Calculated properties

With r2SCAN, we obtain for titanium aluminum carbide (Ti<sub>2</sub>AlC) (space group R3m) (at the lattice parameters of Ti<sub>2</sub>GaC) an average nearest-neighbor distance ⟨d<sub>NN</sub>⟩ of 2.283 Å and a ⟨d<sub>NN</sub>⟩ (Al site, 13-fold coordination) of 2.986 Å.
Calculations on TiMnRh2 (space group P4/mmm) (on the lattice of ScMnRh2) with PBEsol yield an average nearest-neighbor distance ⟨d<sub>NN</sub>⟩ of 2.673 Å and a ⟨d<sub>NN</sub>⟩ (Ti site, 8-fold coordination) of 2.673 Å.
With r2SCAN, we obtain for calcium manganese oxide (CaMn<sub>2</sub>O<sub>3</sub>) (space group Cmmm) (at the lattice parameters of CaCu<sub>2</sub>O<sub>3</sub>) an average nearest-neighbor distance ⟨d<sub>NN</sub>⟩ of 1.991 Å and a ⟨d<sub>NN</sub>⟩ (Mn site, 4-fold coordination) of 1.923 Å.
Calculations on the Mn-Pt-Al compound Mn<sub>2</sub>Pt<sub>3</sub>Al (space group P4mm) (at the lattice parameters of Mn<sub>2</sub>Au<sub>3</sub>Al) with PBEsol yield an average nearest-neighbor distance ⟨d<sub>NN</sub>⟩ of 2.642 Å and a ⟨d<sub>NN</sub>⟩ (Pt site, 10-fold coordination) of 2.784 Å.
With r2SCAN, we obtain for the Pd-Ga compound Pd<sub>2</sub>Ga<sub>3</sub> (space group P6<sub>3</sub>/mmc) (at the lattice parameters of Pd<sub>2</sub>Sn<sub>3</sub>) an average nearest-neighbor distance ⟨d<sub>NN</sub>⟩ of 2.725 Å and an average distance from the Ga site to its first coordination shell of 3.007 Å.
Calculations on the La-Co-Pd compound La<sub>3</sub>Co<sub>7</sub>Pd<sub>2</sub> (space group R-3m) (at the lattice parameters of La<sub>3</sub>Ir<sub>7</sub>Pd<sub>2</sub>) with r2SCAN yield an average nearest-neighbor distance ⟨d<sub>NN</sub>⟩ of 2.656 Å and an average distance from the Co site to its first coordination shell of 2.681 Å.
Calculations on Ti6C (space group P-31m) (on the lattice of Hf6C) with r2SCAN yield an average nearest-neighbor distance ⟨d<sub>NN</sub>⟩ of 2.143 Å and an average distance from the Ti site to its first coordination shell of 2.143 Å.
Calculations on Mn<sub>2</sub>IrCo<sub>2</sub>PdGa<sub>2</sub> (space group P-4m2) ((001) biaxial strain, ε<sub>∥</sub> = +2.4%, ε<sub>⊥</sub> = 0) with r2SCAN yield an average nearest-neighbor distance ⟨d<sub>NN</sub>⟩ of 2.607 Å, a shortest Pd–neighbor distance in the first coordination shell of 2.621 Å and a longest Pd bond length in the first coordination shell of 2.625 Å.
Calculations on FeGaO3 (space group P63/mmc) (spins 90° spiral) with PBEsol yield an average nearest-neighbor distance ⟨d<sub>NN</sub>⟩ of 1.950 Å.
Calculations on gallium phosphide (GaP) (space group R-3m) (strained +1.5% in shear between [11-20] and [1-100]) with PBEsol yield an average nearest-neighbor distance ⟨d<sub>NN</sub>⟩ of 2.283 Å, a shortest P–neighbor distance in the first coordination shell of 2.203 Å and a longest P bond length in the first coordination shell of 2.375 Å.
Calculations on Ca2ZnSn (space group Fm-3m) (on the lattice of Ca2HgSn) with r2SCAN yield an average nearest-neighbor distance ⟨d<sub>NN</sub>⟩ of 3.313 Å and a ⟨d<sub>NN</sub>⟩ (Zn site, 8-fold coordination) of 3.313 Å.
With HSE06, we obtain for Sc3InGaN5 (space group Imm2) (-4.5% biaxial strain in the (001) plane, other dimensions held) an average nearest-neighbor distance ⟨d<sub>NN</sub>⟩ of 2.136 Å, a shortest Ga–neighbor distance in the first coordination shell of 2.087 Å and a longest Ga bond length in the first coordination shell of 2.158 Å.
Calculations on ordered GaAs<sub>0.2</sub>Sb<sub>0.8</sub> (space group I-4) with r2SCAN yield an average nearest-neighbor distance ⟨d<sub>NN</sub>⟩ of 2.561 Å, a lattice constant a of 9.545 Å, a lattice constant c of 6.039 Å and a ⟨d<sub>NN</sub>⟩ (Ga site, 4-fold coordination) of 2.616 Å.
Calculations on Sr<sub>2</sub>PbB<sub>3</sub>P<sub>3</sub>O<sub>15</sub> (space group C2) (uniaxial ε_[100] = +3%, ε<sub>⊥</sub> = 0) with r2SCAN yield an average nearest-neighbor distance ⟨d<sub>NN</sub>⟩ of 1.623 Å, a shortest B–neighbor distance in the first coordination shell of 1.433 Å and a longest B bond length in the first coordination shell of 1.527 Å.
With HSE06, we obtain for Ga2SbP (space group Pmc21) (on the lattice of Ga2AsP) an average nearest-neighbor distance ⟨d<sub>NN</sub>⟩ of 2.354 Å and a ⟨d<sub>NN</sub>⟩ (Sb site, 4-fold coordination) of 2.529 Å.
Calculations on TiAl3-type VPt<sub>3</sub> ((100) biaxial strain, ε<sub>∥</sub> = +1.5%, ε<sub>⊥</sub> = 0) with r2SCAN yield an average nearest-neighbor distance ⟨d<sub>NN</sub>⟩ of 2.753 Å, a shortest Pt–neighbor distance in the first coordination shell of 2.753 Å and a longest Pt bond length in the first coordination shell of 2.812 Å.